Relaxed structures from a DFT study of N at the coincidence interface of Mo(110) with two sheets of graphene

They can include metastable forms and reference structures, such as a clean host or a free molecule. Learned potentials proposed many of the starting structures, and made any amorphous part.

A slab (C88Mo96N), relaxed in r2SCAN+rVV10 with the first 60 atoms held:
185
Lattice="1.8149 10.2666 0 -9.9819 5.1333 0 0 0 30.06" pbc="T T F"
C -5.473 10.73 9.573
C -4.086 11.024 9.614
C -4.894 8.398 9.722
C -5.863 9.403 9.737
C -6.438 11.729 9.739
C -3.52 8.694 9.757
C -3.122 10.023 9.778
C -3.699 12.345 9.825
C -6.036 13.057 9.795
C -4.665 13.352 9.801
C -5.284 7.086 10
C -2.564 7.698 10.038
C -6.088 4.4 10.061
C -4.325 6.07 10.112
C -2.96 6.374 10.145
C -7.204 9.109 10.107
C -1.772 10.313 10.148
C -7.791 11.437 10.077
C -6.99 14.052 10.092
C -4.173 2.376 10.19
C -4.732 4.732 10.185
C -8.411 5.111 10.191
C -7.046 5.419 10.156
C -6.639 6.76 10.165
C 1.209 7.289 10.248
C -1.184 7.99 10.241
C -8.188 10.099 10.226
C -3.769 3.719 10.337
C -2.386 4.034 10.342
C 0.403 4.657 10.347
C -1.989 5.363 10.343
C -0.193 6.996 10.321
C -8.987 7.451 10.337
C -7.604 7.77 10.289
C -0.783 9.33 10.274
C -1.373 11.651 10.318
C -8.371 13.76 10.276
C -1.795 1.696 10.385
C 0.005 3.324 10.447
C -0.593 5.658 10.414
C -9.383 6.122 10.379
C 0.618 9.624 10.358
C -0.797 0.695 10.466
C -1.396 3.029 10.454
Mo -7.962 4.524 12.526
Mo -5.227 4.489 12.514
Mo -3.43 7.044 12.519
Mo -6.158 7.075 12.505
Mo -7.042 9.609 12.515
Mo -7.939 12.18 12.54
Mo -2.529 12.222 12.537
Mo -1.604 1.899 12.626
Mo -2.489 4.467 12.597
Mo 0.206 4.518 12.61
Mo -8.897 7.095 12.6
Mo -0.707 7.073 12.592
Mo -4.327 9.641 12.594
Mo -1.64 9.649 12.56
Mo 1.114 9.608 12.603
Mo -5.235 12.199 12.588
C -4.437 9.811 6.491
C -3.061 10.12 6.544
C -5.417 10.819 6.482
C -5.014 12.149 6.539
C -4.839 8.483 6.586
C -2.084 9.113 6.621
C -6.792 10.511 6.565
C -2.66 11.448 6.639
C -7.769 11.518 6.627
C -3.641 12.454 6.634
C -7.367 12.848 6.641
C -5.993 13.154 6.627
C 0.843 6.078 6.746
C -0.137 7.084 6.745
C -3.86 7.479 6.681
C -2.487 7.784 6.674
C -6.211 8.179 6.691
C 0.265 8.413 6.728
C -7.191 9.185 6.689
C -0.714 9.42 6.719
C -8.343 13.852 6.743
C -5.057 3.511 6.784
C -7.408 4.212 6.762
C -6.035 4.518 6.806
C -5.633 5.847 6.833
C -4.261 6.155 6.815
C -1.51 6.78 6.78
C -6.611 6.855 6.823
C -0.314 10.746 6.828
C -1.295 11.751 6.815
C -0.756 0.783 6.928
C -2.709 2.811 6.938
C -3.688 3.818 6.903
C 0.443 4.753 6.867
C -3.284 5.149 6.903
C -8.384 5.216 6.864
C -1.911 5.455 6.9
C -7.982 6.546 6.906
C -8.558 8.881 6.856
C -7.943 15.178 6.856
C -0.353 2.112 7
C -1.334 3.119 7.007
C -0.93 4.449 6.962
C -8.96 7.553 6.953
Mo -6.165 3.214 14.708
Mo -3.446 3.212 14.74
Mo -7.049 5.778 14.701
Mo -4.334 5.788 14.697
Mo -2.515 8.336 14.732
Mo 0.205 8.345 14.741
Mo -7.936 8.354 14.733
Mo -5.223 8.353 14.701
Mo -8.847 10.923 14.732
Mo -6.144 10.928 14.714
Mo -3.433 10.903 14.721
Mo -0.723 10.903 14.747
Mo -7.06 13.488 14.733
Mo -0.699 3.215 14.781
Mo -9.771 5.78 14.77
Mo -1.61 5.783 14.761
Mo -5.235 12.2 16.946
Mo -1.614 1.933 16.975
Mo -7.955 4.495 16.959
Mo -5.243 4.505 16.956
Mo -2.528 4.501 16.962
Mo 0.213 4.495 16.973
Mo -8.857 7.059 16.966
Mo -6.141 7.061 16.953
Mo -3.429 7.068 16.951
Mo -0.701 7.056 16.962
Mo -7.048 9.63 16.961
Mo -4.338 9.633 16.952
Mo -1.612 9.629 16.965
Mo 1.108 9.633 16.971
Mo -7.958 12.199 16.968
Mo -2.525 12.2 16.962
Mo -6.151 3.214 19.19
Mo -3.426 3.216 19.19
Mo -0.698 3.214 19.195
Mo -9.775 5.78 19.189
Mo -7.055 5.783 19.196
Mo -4.335 5.78 19.189
Mo -1.609 5.783 19.189
Mo -7.953 8.346 19.189
Mo -5.232 8.34 19.184
Mo -2.518 8.348 19.183
Mo 0.21 8.354 19.2
Mo -8.87 10.917 19.191
Mo -6.15 10.908 19.194
Mo -3.428 10.916 19.187
Mo -0.709 10.92 19.193
Mo -7.046 13.477 19.183
Mo -1.605 1.927 21.437
Mo -7.968 4.495 21.438
Mo -5.237 4.494 21.414
Mo -2.516 4.498 21.418
Mo 0.216 4.498 21.436
Mo -8.865 7.064 21.43
Mo -6.146 7.068 21.437
Mo -3.42 7.064 21.419
Mo -0.707 7.067 21.422
Mo -7.037 9.633 21.397
Mo -4.329 9.626 21.419
Mo -1.606 9.635 21.422
Mo 1.113 9.614 21.401
Mo -7.961 12.195 21.432
Mo -5.238 12.195 21.42
Mo -2.521 12.201 21.42
Mo -2.495 8.355 23.55
Mo 0.218 8.378 23.549
Mo -8.871 10.915 23.527
Mo -6.137 10.873 23.544
Mo -0.694 10.917 23.529
Mo -6.149 3.197 23.568
Mo -3.444 3.222 23.564
Mo -0.788 3.277 23.619
Mo -6.957 5.711 23.56
Mo -9.76 5.804 23.636
Mo -4.322 5.78 23.564
Mo -1.616 5.803 23.567
Mo -7.982 8.327 23.634
Mo -5.238 8.341 23.56
Mo -3.439 10.908 23.553
Mo -7.047 13.47 23.555
N -9.315 7.378 24.694

A slab (C88Mo96N), relaxed in r2SCAN+rVV10 with the first 60 atoms held:
185
Lattice="1.8149 10.2666 0 -9.9819 5.1333 0 0 0 30.06" pbc="T T F"
C -5.473 10.73 9.573
C -4.086 11.024 9.614
C -4.894 8.398 9.722
C -5.863 9.403 9.737
C -6.438 11.729 9.739
C -3.52 8.694 9.757
C -3.122 10.023 9.778
C -3.699 12.345 9.825
C -6.036 13.057 9.795
C -4.665 13.352 9.801
C -5.284 7.086 10
C -2.564 7.698 10.038
C -6.088 4.4 10.061
C -4.325 6.07 10.112
C -2.96 6.374 10.145
C -7.204 9.109 10.107
C -1.772 10.313 10.148
C -7.791 11.437 10.077
C -6.99 14.052 10.092
C -4.173 2.376 10.19
C -4.732 4.732 10.185
C -8.411 5.111 10.191
C -7.046 5.419 10.156
C -6.639 6.76 10.165
C 1.209 7.289 10.248
C -1.184 7.99 10.241
C -8.188 10.099 10.226
C -3.769 3.719 10.337
C -2.386 4.034 10.342
C 0.403 4.657 10.347
C -1.989 5.363 10.343
C -0.193 6.996 10.321
C -8.987 7.451 10.337
C -7.604 7.77 10.289
C -0.783 9.33 10.274
C -1.373 11.651 10.318
C -8.371 13.76 10.276
C -1.795 1.696 10.385
C 0.005 3.324 10.447
C -0.593 5.658 10.414
C -9.383 6.122 10.379
C 0.618 9.624 10.358
C -0.797 0.695 10.466
C -1.396 3.029 10.454
Mo -7.962 4.524 12.526
Mo -5.227 4.489 12.514
Mo -3.43 7.044 12.519
Mo -6.158 7.075 12.505
Mo -7.042 9.609 12.515
Mo -7.939 12.18 12.54
Mo -2.529 12.222 12.537
Mo -1.604 1.899 12.626
Mo -2.489 4.467 12.597
Mo 0.206 4.518 12.61
Mo -8.897 7.095 12.6
Mo -0.707 7.073 12.592
Mo -4.327 9.641 12.594
Mo -1.64 9.649 12.56
Mo 1.114 9.608 12.603
Mo -5.235 12.199 12.588
C -4.675 9.836 6.494
C -4.271 11.168 6.495
C -5.251 12.174 6.53
C -3.695 8.83 6.561
C -2.321 9.138 6.606
C -6.049 9.529 6.569
C -7.029 10.536 6.594
C -1.919 10.468 6.646
C -2.898 11.474 6.602
C -6.627 11.866 6.553
C -4.314 2.531 6.744
C -5.293 3.537 6.747
C -5.469 7.2 6.741
C 1.006 7.432 6.706
C -4.096 7.504 6.679
C -1.345 8.132 6.696
C -6.448 8.205 6.715
C 0.028 8.439 6.725
C -7.603 12.872 6.65
C -4.85 13.499 6.655
C -7.202 14.199 6.743
C -7.643 4.237 6.755
C -4.893 4.864 6.833
C -5.869 5.872 6.825
C 0.606 6.104 6.773
C -3.119 6.501 6.79
C -1.746 6.805 6.781
C 0.429 9.766 6.788
C -8.396 10.231 6.754
C -0.551 10.772 6.792
C -8.179 15.203 6.847
C -1.966 1.831 6.914
C -2.946 2.836 6.894
C -2.543 4.166 6.944
C -3.52 5.173 6.876
C -7.242 5.563 6.851
C -0.767 5.8 6.861
C -9.593 6.263 6.947
C -8.218 6.571 6.919
C -7.816 7.9 6.862
C -8.796 8.906 6.887
C -0.591 2.136 6.988
C -0.187 3.467 6.984
C -1.168 4.473 6.959
Mo -6.165 3.215 14.706
Mo -3.449 3.211 14.74
Mo -7.05 5.778 14.702
Mo -4.333 5.789 14.698
Mo -2.513 8.336 14.732
Mo 0.202 8.344 14.739
Mo -7.935 8.355 14.733
Mo -5.225 8.352 14.703
Mo -8.847 10.924 14.736
Mo -6.142 10.928 14.712
Mo -3.436 10.902 14.724
Mo -0.722 10.903 14.745
Mo -7.059 13.487 14.734
Mo -0.7 3.216 14.78
Mo -9.772 5.779 14.767
Mo -1.611 5.781 14.76
Mo -1.617 1.932 16.97
Mo -7.957 4.494 16.958
Mo -5.245 4.502 16.957
Mo -2.525 4.506 16.963
Mo 0.212 4.495 16.969
Mo -8.858 7.063 16.965
Mo -6.14 7.061 16.957
Mo -3.431 7.066 16.955
Mo -0.697 7.06 16.965
Mo -7.048 9.629 16.964
Mo -4.336 9.631 16.953
Mo -1.618 9.63 16.966
Mo 1.112 9.634 16.969
Mo -7.961 12.196 16.957
Mo -5.239 12.197 16.957
Mo -2.522 12.202 16.956
Mo -6.143 3.213 19.186
Mo -3.432 3.213 19.191
Mo -0.699 3.215 19.186
Mo -9.779 5.785 19.187
Mo -7.054 5.78 19.19
Mo -4.336 5.782 19.195
Mo -1.614 5.78 19.187
Mo -7.955 8.347 19.199
Mo -5.235 8.345 19.188
Mo -2.515 8.342 19.182
Mo 0.205 8.346 19.19
Mo -8.865 10.915 19.196
Mo -6.149 10.917 19.185
Mo -3.435 10.91 19.195
Mo -0.706 10.915 19.194
Mo -7.049 13.487 19.194
Mo -1.613 1.932 21.419
Mo -7.963 4.484 21.4
Mo -5.249 4.493 21.437
Mo -2.515 4.492 21.415
Mo 0.205 4.5 21.416
Mo -8.866 7.062 21.439
Mo -6.142 7.063 21.429
Mo -3.426 7.067 21.437
Mo -0.699 7.067 21.42
Mo -7.044 9.63 21.438
Mo -4.316 9.634 21.397
Mo -1.609 9.627 21.422
Mo 1.117 9.634 21.423
Mo -7.966 12.2 21.421
Mo -5.241 12.197 21.431
Mo -2.517 12.196 21.421
Mo -9.771 5.783 23.528
Mo 0.227 8.354 23.549
Mo -6.15 10.916 23.528
Mo -3.421 10.873 23.546
Mo -6.144 3.205 23.556
Mo -3.425 3.193 23.566
Mo -0.723 3.221 23.565
Mo -4.234 5.713 23.555
Mo -7.037 5.805 23.639
Mo -1.6 5.777 23.564
Mo -5.264 8.326 23.639
Mo -2.52 8.342 23.56
Mo -8.05 8.411 23.615
Mo -8.878 10.937 23.566
Mo -0.719 10.909 23.552
Mo -7.04 13.511 23.551
N -6.599 7.381 24.696

A slab (C88Mo96), relaxed in r2SCAN+rVV10 with the first 60 atoms held:
184
Lattice="1.8149 10.2666 0 -9.9819 5.1333 0 0 0 30.06" pbc="T T F"
C -5.473 10.73 9.573
C -4.086 11.024 9.614
C -4.894 8.398 9.722
C -5.863 9.403 9.737
C -6.438 11.729 9.739
C -3.52 8.694 9.757
C -3.122 10.023 9.778
C -3.699 12.345 9.825
C -6.036 13.057 9.795
C -4.665 13.352 9.801
C -5.284 7.086 10
C -2.564 7.698 10.038
C -6.088 4.4 10.061
C -4.325 6.07 10.112
C -2.96 6.374 10.145
C -7.204 9.109 10.107
C -1.772 10.313 10.148
C -7.791 11.437 10.077
C -6.99 14.052 10.092
C -4.173 2.376 10.19
C -4.732 4.732 10.185
C -8.411 5.111 10.191
C -7.046 5.419 10.156
C -6.639 6.76 10.165
C 1.209 7.289 10.248
C -1.184 7.99 10.241
C -8.188 10.099 10.226
C -3.769 3.719 10.337
C -2.386 4.034 10.342
C 0.403 4.657 10.347
C -1.989 5.363 10.343
C -0.193 6.996 10.321
C -8.987 7.451 10.337
C -7.604 7.77 10.289
C -0.783 9.33 10.274
C -1.373 11.651 10.318
C -8.371 13.76 10.276
C -1.795 1.696 10.385
C 0.005 3.324 10.447
C -0.593 5.658 10.414
C -9.383 6.122 10.379
C 0.618 9.624 10.358
C -0.797 0.695 10.466
C -1.396 3.029 10.454
Mo -7.962 4.524 12.526
Mo -5.227 4.489 12.514
Mo -3.43 7.044 12.519
Mo -6.158 7.075 12.505
Mo -7.042 9.609 12.515
Mo -7.939 12.18 12.54
Mo -2.529 12.222 12.537
Mo -1.604 1.899 12.626
Mo -2.489 4.467 12.597
Mo 0.206 4.518 12.61
Mo -8.897 7.095 12.6
Mo -0.707 7.073 12.592
Mo -4.327 9.641 12.594
Mo -1.64 9.649 12.56
Mo 1.114 9.608 12.603
Mo -5.235 12.199 12.588
C -4.575 9.395 6.513
C -4.171 10.726 6.475
C -6.528 11.425 6.522
C -5.152 11.734 6.49
C -3.596 8.389 6.6
C -2.222 8.696 6.618
C -5.949 9.089 6.6
C -1.819 10.027 6.626
C -6.929 10.095 6.602
C -2.797 11.034 6.574
C -7.504 12.431 6.607
C -4.75 13.06 6.609
C -5.193 3.097 6.721
C 1.106 6.99 6.689
C -3.996 7.066 6.74
C -1.246 7.691 6.713
C 0.128 7.997 6.708
C -2.398 12.358 6.716
C -7.102 13.76 6.687
C -5.729 14.064 6.708
C -4.794 4.422 6.844
C -7.143 5.122 6.839
C -5.77 5.431 6.847
C 0.706 5.664 6.788
C -3.02 6.061 6.847
C -1.646 6.365 6.824
C -5.369 6.76 6.795
C -6.347 7.767 6.762
C 0.53 9.326 6.75
C -8.296 9.791 6.776
C -0.45 10.332 6.76
C -8.079 14.763 6.8
C -1.865 1.389 6.891
C -2.846 2.395 6.881
C -3.422 4.731 6.912
C -0.666 5.36 6.897
C -9.493 5.822 6.924
C -8.119 6.129 6.918
C -7.716 7.46 6.893
C -8.696 8.467 6.918
C -0.491 1.695 6.981
C -0.087 3.026 7.005
C -2.444 3.724 6.963
C -1.069 4.032 6.99
Mo -6.164 3.215 14.708
Mo -3.447 3.212 14.74
Mo -7.05 5.778 14.701
Mo -4.333 5.79 14.698
Mo -2.513 8.336 14.733
Mo 0.204 8.344 14.741
Mo -7.935 8.356 14.732
Mo -5.224 8.353 14.702
Mo -8.848 10.924 14.735
Mo -6.142 10.929 14.714
Mo -3.435 10.903 14.725
Mo -0.723 10.904 14.748
Mo -7.059 13.487 14.734
Mo -0.7 3.216 14.78
Mo -9.772 5.78 14.768
Mo -1.611 5.783 14.761
Mo -1.616 1.933 16.973
Mo -7.955 4.495 16.957
Mo -5.245 4.503 16.956
Mo -2.526 4.504 16.963
Mo 0.214 4.498 16.97
Mo -8.859 7.062 16.963
Mo -6.141 7.064 16.954
Mo -3.431 7.069 16.956
Mo -0.698 7.062 16.97
Mo -7.047 9.632 16.961
Mo -4.334 9.633 16.953
Mo -1.614 9.629 16.967
Mo 1.109 9.634 16.971
Mo -7.957 12.201 16.965
Mo -5.238 12.198 16.955
Mo -2.525 12.201 16.964
Mo -6.149 3.219 19.192
Mo -3.429 3.217 19.193
Mo -0.702 3.216 19.19
Mo -9.775 5.782 19.191
Mo -7.053 5.783 19.192
Mo -4.332 5.782 19.191
Mo -1.61 5.782 19.191
Mo -7.957 8.349 19.193
Mo -5.238 8.347 19.191
Mo -2.519 8.35 19.19
Mo 0.205 8.349 19.197
Mo -8.866 10.914 19.197
Mo -6.144 10.915 19.19
Mo -3.428 10.917 19.191
Mo -0.706 10.916 19.198
Mo -7.052 13.481 19.19
Mo -1.61 1.932 21.427
Mo -7.962 4.501 21.426
Mo -5.24 4.5 21.426
Mo -2.517 4.498 21.427
Mo 0.205 4.5 21.427
Mo -8.869 7.067 21.427
Mo -6.146 7.066 21.426
Mo -3.425 7.064 21.426
Mo -0.703 7.067 21.428
Mo -7.053 9.631 21.426
Mo -4.331 9.632 21.425
Mo -1.61 9.634 21.427
Mo 1.114 9.631 21.428
Mo -7.961 12.198 21.427
Mo -5.24 12.2 21.426
Mo -2.518 12.202 21.426
Mo -6.148 3.217 23.556
Mo -3.425 3.219 23.555
Mo -0.701 3.216 23.556
Mo -9.776 5.782 23.555
Mo -7.056 5.78 23.556
Mo -4.331 5.785 23.556
Mo -1.611 5.783 23.556
Mo -7.96 8.347 23.554
Mo -5.238 8.35 23.557
Mo 0.205 8.348 23.555
Mo -2.519 8.351 23.556
Mo -8.868 10.913 23.555
Mo -6.145 10.915 23.555
Mo -3.424 10.918 23.556
Mo -0.704 10.918 23.554
Mo -7.055 13.481 23.557

A slab (C88Mo96N), relaxed in r2SCAN+rVV10 with the first 60 atoms held:
185
Lattice="1.8149 10.2666 0 -9.9819 5.1333 0 0 0 30.06" pbc="T T F"
C -5.473 10.73 9.573
C -4.086 11.024 9.614
C -4.894 8.398 9.722
C -5.863 9.403 9.737
C -6.438 11.729 9.739
C -3.52 8.694 9.757
C -3.122 10.023 9.778
C -3.699 12.345 9.825
C -6.036 13.057 9.795
C -4.665 13.352 9.801
C -5.284 7.086 10
C -2.564 7.698 10.038
C -6.088 4.4 10.061
C -4.325 6.07 10.112
C -2.96 6.374 10.145
C -7.204 9.109 10.107
C -1.772 10.313 10.148
C -7.791 11.437 10.077
C -6.99 14.052 10.092
C -4.173 2.376 10.19
C -4.732 4.732 10.185
C -8.411 5.111 10.191
C -7.046 5.419 10.156
C -6.639 6.76 10.165
C 1.209 7.289 10.248
C -1.184 7.99 10.241
C -8.188 10.099 10.226
C -3.769 3.719 10.337
C -2.386 4.034 10.342
C 0.403 4.657 10.347
C -1.989 5.363 10.343
C -0.193 6.996 10.321
C -8.987 7.451 10.337
C -7.604 7.77 10.289
C -0.783 9.33 10.274
C -1.373 11.651 10.318
C -8.371 13.76 10.276
C -1.795 1.696 10.385
C 0.005 3.324 10.447
C -0.593 5.658 10.414
C -9.383 6.122 10.379
C 0.618 9.624 10.358
C -0.797 0.695 10.466
C -1.396 3.029 10.454
Mo -7.962 4.524 12.526
Mo -5.227 4.489 12.514
Mo -3.43 7.044 12.519
Mo -6.158 7.075 12.505
Mo -7.042 9.609 12.515
Mo -7.939 12.18 12.54
Mo -2.529 12.222 12.537
Mo -1.604 1.899 12.626
Mo -2.489 4.467 12.597
Mo 0.206 4.518 12.61
Mo -8.897 7.095 12.6
Mo -0.707 7.073 12.592
Mo -4.327 9.641 12.594
Mo -1.64 9.649 12.56
Mo 1.114 9.608 12.603
Mo -5.235 12.199 12.588
N -5.138 11.362 4.867
C -5.372 10.58 6.038
C -4.908 12.071 6.086
C -4.349 9.618 6.396
C -2.986 9.947 6.447
C -6.742 10.329 6.454
C -7.7 11.342 6.509
C -2.578 11.293 6.527
C -3.538 12.305 6.509
C -7.291 12.689 6.508
C -5.928 13.015 6.49
C -2.011 8.946 6.619
C 0.921 5.909 6.743
C 0.34 8.247 6.712
C -4.755 8.32 6.661
C -0.637 9.254 6.708
C -8.265 13.686 6.701
C -4.979 3.337 6.822
C -7.34 4.041 6.784
C -0.06 6.915 6.759
C -3.78 7.313 6.807
C -2.409 7.618 6.75
C -6.134 8.013 6.784
C -7.117 9.027 6.751
C -0.238 10.582 6.822
C -1.221 11.588 6.798
C -5.96 4.351 6.867
C 0.521 4.59 6.941
C -8.313 5.049 6.934
C -1.43 6.613 6.861
C -6.533 6.696 6.946
C -7.87 15.01 6.878
C -0.683 0.616 6.966
C -2.635 2.641 6.996
C -3.612 3.647 6.999
C -3.209 4.981 7.036
C -1.833 5.289 7.015
C -5.559 5.674 6.954
C -4.183 5.989 6.958
C -7.908 6.379 7.021
C -8.481 8.719 6.961
C -0.279 1.944 7.084
C -1.259 2.951 7.098
C -0.853 4.283 7.065
C -8.883 7.389 7.068
Mo -6.164 3.215 14.708
Mo -3.447 3.211 14.74
Mo -7.05 5.778 14.701
Mo -4.333 5.789 14.698
Mo -2.513 8.337 14.733
Mo 0.204 8.344 14.741
Mo -7.935 8.355 14.733
Mo -5.223 8.352 14.702
Mo -8.848 10.924 14.735
Mo -6.142 10.928 14.715
Mo -3.435 10.903 14.725
Mo -0.723 10.903 14.747
Mo -7.059 13.487 14.735
Mo -0.7 3.216 14.78
Mo -9.772 5.779 14.768
Mo -1.61 5.783 14.761
Mo -1.616 1.932 16.973
Mo -7.955 4.494 16.957
Mo -5.245 4.502 16.956
Mo -2.526 4.503 16.963
Mo 0.214 4.498 16.97
Mo -8.859 7.061 16.963
Mo -6.141 7.063 16.954
Mo -3.431 7.068 16.956
Mo -0.698 7.061 16.969
Mo -7.048 9.631 16.96
Mo -4.335 9.632 16.953
Mo -1.614 9.628 16.967
Mo 1.109 9.633 16.971
Mo -7.957 12.2 16.964
Mo -5.238 12.197 16.955
Mo -2.525 12.2 16.964
Mo -6.149 3.217 19.192
Mo -3.429 3.216 19.193
Mo -0.702 3.215 19.19
Mo -9.775 5.781 19.191
Mo -7.053 5.782 19.192
Mo -4.333 5.782 19.192
Mo -1.611 5.781 19.19
Mo -7.957 8.348 19.193
Mo -5.238 8.346 19.191
Mo -2.519 8.349 19.19
Mo 0.205 8.348 19.197
Mo -8.866 10.914 19.197
Mo -6.144 10.914 19.191
Mo -3.428 10.916 19.191
Mo -0.706 10.915 19.198
Mo -7.052 13.481 19.19
Mo -1.61 1.931 21.426
Mo -7.961 4.5 21.427
Mo -5.24 4.498 21.426
Mo -2.517 4.497 21.427
Mo 0.205 4.499 21.426
Mo -8.869 7.066 21.427
Mo -6.146 7.065 21.426
Mo -3.425 7.063 21.426
Mo -0.703 7.066 21.428
Mo -7.053 9.629 21.426
Mo -4.331 9.631 21.425
Mo -1.61 9.632 21.428
Mo 1.114 9.63 21.428
Mo -7.961 12.197 21.428
Mo -5.24 12.199 21.425
Mo -2.519 12.2 21.427
Mo -6.148 3.216 23.557
Mo -3.425 3.216 23.555
Mo -0.702 3.215 23.556
Mo -9.777 5.782 23.555
Mo -7.055 5.78 23.556
Mo -4.331 5.783 23.556
Mo -1.61 5.781 23.555
Mo -7.961 8.347 23.554
Mo -5.238 8.348 23.556
Mo -2.519 8.349 23.556
Mo 0.205 8.348 23.555
Mo -8.868 10.914 23.554
Mo -6.145 10.914 23.555
Mo -3.426 10.915 23.555
Mo -0.703 10.916 23.554
Mo -7.053 13.48 23.556

A slab (C88Mo96), relaxed in r2SCAN+rVV10 with the first 60 atoms held:
184
Lattice="1.8149 10.2666 0 -9.9819 5.1333 0 0 0 30.06" pbc="T T F"
C -5.473 10.73 9.573
C -4.086 11.024 9.614
C -4.894 8.398 9.722
C -5.863 9.403 9.737
C -6.438 11.729 9.739
C -3.52 8.694 9.757
C -3.122 10.023 9.778
C -3.699 12.345 9.825
C -6.036 13.057 9.795
C -4.665 13.352 9.801
C -5.284 7.086 10
C -2.564 7.698 10.038
C -6.088 4.4 10.061
C -4.325 6.07 10.112
C -2.96 6.374 10.145
C -7.204 9.109 10.107
C -1.772 10.313 10.148
C -7.791 11.437 10.077
C -6.99 14.052 10.092
C -4.173 2.376 10.19
C -4.732 4.732 10.185
C -8.411 5.111 10.191
C -7.046 5.419 10.156
C -6.639 6.76 10.165
C 1.209 7.289 10.248
C -1.184 7.99 10.241
C -8.188 10.099 10.226
C -3.769 3.719 10.337
C -2.386 4.034 10.342
C 0.403 4.657 10.347
C -1.989 5.363 10.343
C -0.193 6.996 10.321
C -8.987 7.451 10.337
C -7.604 7.77 10.289
C -0.783 9.33 10.274
C -1.373 11.651 10.318
C -8.371 13.76 10.276
C -1.795 1.696 10.385
C 0.005 3.324 10.447
C -0.593 5.658 10.414
C -9.383 6.122 10.379
C 0.618 9.624 10.358
C -0.797 0.695 10.466
C -1.396 3.029 10.454
Mo -7.962 4.524 12.526
Mo -5.227 4.489 12.514
Mo -3.43 7.044 12.519
Mo -6.158 7.075 12.505
Mo -7.042 9.609 12.515
Mo -7.939 12.18 12.54
Mo -2.529 12.222 12.537
Mo -1.604 1.899 12.626
Mo -2.489 4.467 12.597
Mo 0.206 4.518 12.61
Mo -8.897 7.095 12.6
Mo -0.707 7.073 12.592
Mo -4.327 9.641 12.594
Mo -1.64 9.649 12.56
Mo 1.114 9.608 12.603
Mo -5.235 12.199 12.588
C -4.35 9.757 6.486
C -2.975 10.066 6.547
C -6.705 10.457 6.543
C -5.33 10.765 6.471
C -4.927 12.095 6.532
C -4.752 8.429 6.575
C -1.998 9.059 6.621
C -2.574 11.394 6.643
C -7.683 11.464 6.603
C -3.554 12.4 6.634
C -7.28 12.794 6.622
C -5.906 13.1 6.614
C -7.321 4.158 6.748
C 0.929 6.024 6.722
C -0.05 7.03 6.728
C -3.774 7.425 6.673
C -2.4 7.73 6.668
C -6.125 8.125 6.67
C 0.352 8.359 6.716
C -7.105 9.131 6.664
C -0.627 9.366 6.716
C -8.257 13.798 6.728
C -4.971 3.457 6.78
C -5.949 4.464 6.795
C 0.529 4.699 6.842
C -8.297 5.162 6.847
C -5.547 5.793 6.819
C -4.174 6.101 6.803
C -1.423 6.726 6.768
C -6.524 6.801 6.803
C -8.472 8.827 6.829
C -0.227 10.692 6.825
C -1.208 11.697 6.815
C -7.856 15.124 6.841
C -0.669 0.729 6.917
C -2.622 2.757 6.933
C -3.601 3.764 6.896
C -0.843 4.395 6.943
C -3.198 5.095 6.892
C -1.824 5.4 6.886
C -7.895 6.492 6.886
C -8.873 7.499 6.931
C -0.266 2.058 6.984
C -1.247 3.065 6.993
Mo -6.164 3.215 14.708
Mo -3.447 3.212 14.74
Mo -7.05 5.777 14.701
Mo -4.333 5.789 14.697
Mo -2.513 8.336 14.733
Mo 0.204 8.344 14.741
Mo -7.935 8.355 14.732
Mo -5.224 8.352 14.702
Mo -8.848 10.924 14.735
Mo -6.143 10.928 14.714
Mo -3.435 10.903 14.724
Mo -0.723 10.903 14.747
Mo -7.059 13.487 14.734
Mo -0.7 3.216 14.78
Mo -9.772 5.779 14.768
Mo -1.611 5.782 14.761
Mo -1.616 1.932 16.972
Mo -7.956 4.494 16.957
Mo -5.245 4.502 16.955
Mo -2.527 4.503 16.963
Mo 0.213 4.497 16.97
Mo -8.859 7.061 16.963
Mo -6.141 7.062 16.954
Mo -3.431 7.068 16.955
Mo -0.698 7.061 16.969
Mo -7.048 9.631 16.96
Mo -4.335 9.631 16.953
Mo -1.615 9.628 16.967
Mo 1.109 9.633 16.971
Mo -7.958 12.2 16.964
Mo -5.238 12.197 16.955
Mo -2.525 12.2 16.964
Mo -6.149 3.217 19.192
Mo -3.429 3.215 19.193
Mo -0.702 3.214 19.19
Mo -9.775 5.781 19.191
Mo -7.054 5.782 19.192
Mo -4.333 5.781 19.191
Mo -1.611 5.781 19.19
Mo -7.957 8.347 19.193
Mo -5.238 8.346 19.191
Mo -2.52 8.348 19.189
Mo 0.205 8.348 19.196
Mo -8.866 10.913 19.197
Mo -6.144 10.914 19.19
Mo -3.428 10.915 19.191
Mo -0.706 10.915 19.198
Mo -7.053 13.48 19.19
Mo -1.61 1.931 21.426
Mo -7.962 4.5 21.426
Mo -5.241 4.498 21.426
Mo -2.518 4.497 21.426
Mo 0.205 4.498 21.426
Mo -8.869 7.065 21.427
Mo -6.146 7.064 21.425
Mo -3.425 7.063 21.425
Mo -0.703 7.065 21.427
Mo -7.053 9.629 21.426
Mo -4.332 9.631 21.425
Mo -1.611 9.632 21.427
Mo 1.113 9.63 21.428
Mo -7.961 12.197 21.427
Mo -5.241 12.198 21.425
Mo -2.519 12.2 21.426
Mo -6.148 3.215 23.556
Mo -3.425 3.216 23.554
Mo -0.703 3.214 23.555
Mo -9.778 5.781 23.555
Mo -7.056 5.78 23.555
Mo -4.331 5.782 23.555
Mo -1.61 5.781 23.554
Mo -7.962 8.346 23.554
Mo -5.239 8.347 23.556
Mo -2.519 8.349 23.555
Mo 0.205 8.348 23.555
Mo -8.869 10.913 23.554
Mo -6.146 10.914 23.555
Mo -3.427 10.915 23.555
Mo -0.704 10.916 23.554
Mo -7.053 13.48 23.556
